Computed values

Q: What does GGA-PBEsol give for a single Ru adatom on Cu(100) with Ti in a quarter of its top layer (remark: not checked against measurements; a lower route may have been missed; the adatom is metastable, as it's lower once it enters or rearranges the surface; the added element's arrangement is assumed)?
A: The lowest-barrier direction's hop activation energy is 1.199 eV.

Task: estimate the r2SCAN+rVV10 result for an isolated rhodium adatom on a two-layer pseudomorphic rhodium film on the (0001) surface of ruthenium (remark: not checked against measurements; the program warned about an electronic state; functionals disagree on its spin; the slab's magnetism may be an artefact; the added element's arrangement is assumed).
Answer: lowest-barrier direction's hop activation energy 0.183 eV

Q: What does r2SCAN+rVV10 give for a single Ag atom adsorbed on Ta(110) (remark: this method missed its lab check on barriers)?
A: The lowest-barrier direction's hop activation energy is 0.283 eV.

Q: What does RPBE give for a single W adatom on W(110) with Al in a quarter of its top layer (remark: not checked against measurements; the added element's arrangement is assumed)?
A: The lowest-barrier direction's hop activation energy is 1.751 eV.

Task: estimate the r2SCAN+rVV10 result for a single W adatom on Mo(110) with W in a quarter of its top layer (remark: not checked against measurements; the added element's arrangement is assumed).
Answer: lowest-barrier direction's hop activation energy 0.790 eV

Q: What does r2SCAN+rVV10 give for a single molybdenum adatom on Co(0001) whose surface layer is a quarter Ni (remark: not checked against measurements; functionals disagree on its spin; the added element's arrangement is assumed)?
A: The lowest-barrier direction's hop activation energy is 0.273 eV.

Q: What does RPBE give for an isolated Mo adatom on one Co layer pseudomorphic with Rh(111) (remark: not checked against measurements; the adatom is metastable, as it's lower once it enters or rearranges the surface; it's partly embedded in the top layer; the added element's arrangement is assumed)?
A: The lowest-barrier direction's hop activation energy is 0.543 eV and the Ea (exchange mechanism, adatom with surface atom) is 0.497 eV.